Simulation summary

When the gas-phase reaction NbBr5 + HCl → NbBr4Cl + HBr is calculated with ωB97X-D3(BJ), the reaction entropy change ΔS at 298 K and a pressure of 1 bar is 7.7 J/(mol K) and the zero-point energy difference (products minus reactants) is -0.6 kJ mol⁻¹.

We ran B3LYP-D4/C-PCM on the second intermediate in the aqueous cleavage of the Si-N bond of SiF-NH at a corner of the cage Si4(NH)6, whose other corners bear H (a cluster model of silicon nitride) by HF2⁻ (3 further explicit waters, etchant at 1 mol/L, associative path; at this point: adduct) and found that its interatomic distance r(Si-N) for the bond to the departing group is 2.053 Å.

When Be(Si) in low quartz (SiO2) (charge -2, C2 symmetry) is calculated with r2SCAN, the interatomic distance d_Be–O from the defect Be, averaged over 4 adjacent O atoms is 1.629 Å and the total spin magnetic moment is 0 μ_B.

We ran HSE06 on r2SCAN geometries on a Zn atom (bonded to 5 O; 2.46 Å from the defect) at interstitial H (charge -1; as H on metal; nearest metals Ga at 1.6 Å, In at 2.2 Å, Zn at 2.5 Å, In at 3.4 Å and Ga at 3.5 Å) in amorphous In-Ga-Zn-O (In:Ga:Zn = 1:1:4) (remark: such values missed their lab check; a learned potential made the glass; usually not the lowest form at this charge; includes a lasting rearrangement of the glass) and found that its electric quadrupole interaction constant C_Q(⁶⁷Zn) is -15.3 MHz.

We ran ωB97M-V//ωB97X-D3(BJ) on gaseous PH(iPr) (name: hydrido(isopropyl)phosphorus) (remark: not checked against measurements) and found that its vertical ionization energy is 8.47 eV, its adiabatic ionization potential with rearrangement of the cation is 7.65 eV, its vertical first electron affinity is 0.96 eV, its AEA is 1.05 eV and its anion vertical electron detachment energy (VEDE) is 1.05 eV.

We ran CCSD(T)//ωB97X-D3(BJ) on the WCl2⁺ + NH2⁻ channel in the electron-impact ion-pair dissociation of gas-phase WCl2(NH2) (remark: not checked against measurements) and found that its 0 K thermochemical limit for the reaction is 11.50 eV.

When the C(CHC)CHCHCHCH ring adsorbed on Mo(110) is calculated with rev-vdW-DF2 (remark: this method missed its lab check), the reaction energy of formation from gaseous CH4 and gaseous H2 is 5.25 eV.

We ran RPBE on Ti(Al) in CuAl2 [I4/mcm] (remark: not checked against measurements) and found that its ΔEf relative to the most stable Ti site (Cu-rich limit set by E_f = 0 for a native defect) is 0.00 eV, its ΔEf relative to the most stable Ti site (Al-rich limit set by E_f = 0 for a native defect) is 0.00 eV and its relative formation energy of Ti (most stable site = 0) at chemical potentials midway between the two limits is 0.00 eV.

When an O atom (bonded to 4 Zn; 3.44 Å from the defect) at interstitial H (charge -1; as H on metal; nearest metals Zn at 1.6 Å, Zn at 1.7 Å, Zn at 2.2 Å, Zn at 2.8 Å and Zn at 3.2 Å) in amorphous Ga-Zn oxide (Ga:Zn = 1:5) is calculated with r2SCAN (remark: such values missed their lab check; a learned potential made the glass; usually not the lowest form at this charge; includes a lasting rearrangement of the glass), the ¹⁷O QCC (C_Q) is 1.77 MHz and the electric-field-gradient (EFG) asymmetry η is 0.62.

When an isolated pair of neutral Hf and W atoms (lowest electronic state found, relative to the separate atoms) is calculated with scalar-relativistic PBE0 (remark: not checked against measurements; lacks spin-orbit coupling, which matters here), the interaction energy at a separation of 1.1 Å is 152.7 eV, the interaction energy at a separation of 1.2 Å is 91.71 eV, the interaction energy at a separation of 1.3 Å is 54.64 eV, the interaction energy at a separation of 1.4 Å is 31.88 eV, the interaction energy at a separation of 1.5 Å is 18.00 eV and the interaction energy at a separation of 1.6 Å is 9.596 eV.

When the gas-phase protolysis Ru(EtCp)(dmpd) + HI → Ru(EtCp)I + Hdmpd (Hdmpd: 2,4-dimethyl-1,3-pentadiene, dmpd: 2,4-dimethylpentadienyl) is calculated with PW6B95-D3(BJ)//ωB97X-D3(BJ) (remark: the same calculation in ωB97M-V missed its lab check on activation energies; a far lower saddle may exist), the H(TS) − ΣH(isolated starting reactants) at 298 K for step 2 of 2 on the singlet path is 3.3 kJ mol⁻¹.

We ran r2SCAN+rVV10 on one Na atom on freestanding graphene containing a 55-77 Stone-Wales defect (where it lands) (remark: the spin state depends on the k-mesh) and found that its atomic moment of sodium by Hirshfeld analysis is 0.00 μ_B and its total magnetic moment is 0 μ_B.

When thermal ALD of Al3Ti on Al-terminated Al3Ti(110) from Ti(CH3)Cl3, then Al(CH3)3, then H2 (doses: 10 Pa for 2 s then 100 Pa for 10 s then 100 Pa for 10 s, with 5 s purges) is calculated with a mean-field microkinetic model on rev-vdW-DF2 (worse than guessing on published processes) (remark: this model missed its lab check; the model has no sink for the precursor's carbon, so any that stays limits growth; saturation is unsure, as dense layers rebuild the surface; growth, with solid C favoured; the co-reactant alone keeps depositing its own metal), the net number of Al atoms deposited per unit area per cycle at 400 °C is 2.6 atoms/nm² and the net number of Ti atoms deposited per unit area per cycle at 400 °C is 0.83 atoms/nm².

We ran r2SCAN+rVV10 on rescaled rev-vdW-DF2 geometries on the RhAl(110) slab with one F atom substituted at the Rh site 2.3 Å below its Al/Rh-terminated surface (F relaxes off the site) (remark: the same calculation in rev-vdW-DF2 missed its lab check on pure metals; metastable, as the impurity lies over 1 eV lower away from the site) and found that its E_sub (F from HF(g) − ½H2(g), Rh to Rh(s)) is 2.73 eV and its segregation energy E_seg with respect to the same type of site at a depth of 4.3 Å (negative if this site is favoured) is -0.62 eV.

When Hf0.5Zr0.5O2:Mg (Pca2₁, 3.12% cation-site substitution, 1.56% of O sites vacant for charge balance) ((111) film at -1% biaxial strain, one quasi-random Zr16Hf15MgO63 cell, uniform polarization reversal through the tetragonal structure) is calculated with HSE06 on r2SCAN+rVV10 geometries (remark: not checked against measurements), the polarization reversal barrier is 48.1 meV per formula unit.

We ran r2SCAN+rVV10 on AlMe2Cl on the clean, unpassivated IrO2(110) surface (coverage 0.83 per nm², intact) (remark: this method missed its lab check; the thin slab distorts; at best metastable, as a reacted form is lower in r2SCAN+rVV10) and found that its adsorption energy relative to ½ [AlMe2Cl]2 is -2.75 eV.

When an N atom (bonded to 2 C and Zr, and to Zn of the surface) of intact adsorbed Zr(NMe2)4 on bare amorphous InGaZnO4 (coverage 0.86 per nm²) is calculated with HSE06 ΔSCF on r2SCAN+rVV10 geometries (remark: not checked against measurements; one small patch, and a learned potential made the glass; partly dissociated, with a bond stretched by over 18%), the N 1s core-level shift relative to N bonded to 2 C and Zr in gas-phase Zr(NMe2)4 is 1.58 eV.

We ran rev-vdW-DF2//r2SCAN+rVV10 on a rearranged form of fluorinated monoclinic HfO2(-111), with F, after replacing 1.5 O per nm² by 2 F each (1.31 nm² cell) (remark: a rebuilt layer, which a real surface needn't reach) and found that its vacuum potential energy step change from the unmodified surface, relative to the deep-slab potential is 0.23 eV.

We ran r2SCAN-D4//ωB97X-D3(BJ) on the gas-phase dissociative ionization e⁻ + LaCl3(OMe2) → LaCl3 + Me2O⁺ + 2 e⁻ (remark: not checked against measurements) and found that its 0 K thermochemical limit for the reaction is 10.61 eV.

When the gas-phase dissociative ionization e⁻ + n-C3F7OCH3 → CH3OCFCF2CF3 + F⁺ + 2 e⁻ (parent molecule: heptafluoropropyl methyl ether) is calculated with ωB97M-V//ωB97X-D3(BJ), the 0 K thermochemical limit for the reaction is 22.61 eV.

When interstitial Cu in amorphous GeSe2 (charge +1, mean over cells) is calculated with PBEsol on r2SCAN geometries (remark: not checked against measurements; a learned potential made the glass; the guest binds to a flaw of the glass in some cells), the Em (10 Å, from lowest-energy site) is 0.83 eV.

When the initial uptake of tetrakis(dimethylamido)hafnium after the inhibitor CF3COOH (100 Pa; a full layer wherever it stays) on bare W(110) versus amorphous Si3N4 with surface densities of 4.3 nm⁻² NH2 and 4.3 nm⁻² NH (precursor at 10 Pa) is calculated with transition-state theory on optB88-vdW//r2SCAN+rVV10 (no better than guessing on published processes) (remark: r2SCAN+rVV10 missed its lab check on sticking probabilities; first steps on ideal surfaces, not a film's selectivity; one patch of a glass that a learned potential made; the slab has a lower form; this approach missed its lab check on selectivity; uptake on Si3N4 is rough; uptake on W(110) is rough), the log10 of the uptake rate ratio of W(110) to Si3N4 at 150 °C is 15.7, the log10 of the uptake rate ratio of W(110) to Si3N4 at 250 °C is 14.6 and the log10 of the uptake rate ratio of W(110) to Si3N4 at 350 °C is 13.9.

We ran r2SCAN ΔSCF on r2SCAN+rVV10 geometries on a C atom (bonded to H, O and 2 C; one of 4 alike) of intact adsorbed Hf(OiPr)4 on β-Si3N4(0001) slab terminated by 6.0 NH2 and 6.0 NH per square nanometer of surface (coverage 0.67 per nm²) (remark: not checked against measurements) and found that its core-level C 1s binding-energy shift (relative to C bonded to H, O and 2 C in gaseous Hf(OiPr)4) is -1.30 eV, its initial-state part of the C 1s shift (relative to C bonded to H, O and 2 C in gaseous Hf(OiPr)4) is -0.46 eV and its final-state (screening) part of the C 1s shift (relative to C bonded to H, O and 2 C in gaseous Hf(OiPr)4) is -0.84 eV.

We ran r2SCAN on the N–vacancy complex in Nb [Im-3m] (vacancies in equilibrium, under 1 bar each of NH3 and H2, if no compound forms) (remark: not checked against measurements; beyond the dilute limit, so only a formal value) and found that its log₁₀ ceq (dissolved N atoms per host atom, T = 400 °C) is -0.1 and its log₁₀ ceq (dissolved N atoms per host atom, T = 800 °C) is 1.1.